Calculated properties

| formula | system | method | remark | IR intensity gained per cell (single-line equivalent at equal height) [km/mol] |
|---|---|---|---|---|
| a-SiO$_{2}$ surface at a coverage of 4.1 OH/nm² | gain peak (mostly the O-H stretch of OH bonded to Si) in the infrared difference spectrum (after less before, reacting groups only, field normal to the surface, 20 cm-1 line width) of the step O-H* + O-HfBr3* → (O)2HfBr2* + HBr (earlier: HfBr4 binds at O-H and loses Br as HBr), slab model with a cell area of 1.5 nm² | r2SCAN+rVV10 | not checked against measurements; one small patch, and a learned potential made the glass; the product may have lower forms | 24 |